Crystal  Symmetry  System  Functional  Lowest zone-center optical phonon frequency (negative if imaginary) [1/cm]
Mo3AgS3  P63/m  -  GFN1-xTB (tight binding)  -75.25
niobium monophosphide (NbP)  P-6m2  -2.25% isotropic strain within the (10-10) plane  r²SCAN  341.4
In2Ga2Se3Te  Cm  -  PBE+D3(BJ)  41.58
KZnP  P63/mmc  -  PET-OMat-S+D3(BJ) (machine-learned potential)  61.93
GeZr2O6  C2  -  MACE-MPA-0 (machine-learned potential)  71.11
InBN2  P3m1  -  PET-OMat-S (machine-learned potential)  -105.3
NiAs-type CuSn  -  -  CHGNet 0.3.0 (machine-learned potential)  63.61
1T-hafnium(IV) selenide  -  [11-20] axis strained uniaxially by -0.5%  LDA  94.96